## CoFeSb [P4/nmm]
r²SCAN results
density of states within about 0.2 eV of the Fermi level: 0.344 states/eV per atom
spin polarisation near the Fermi level: -8.86 %

## Y₃ScC₂Se₂ [No. 156]
TPSS results
remark: doubtful: it includes the strain energy of another functional's geometry
energy of formation: -1.33 eV per atom